[DFT-r2SCAN] Fe6CoGe (R-3m): magnetization M = 2.21 μB/atom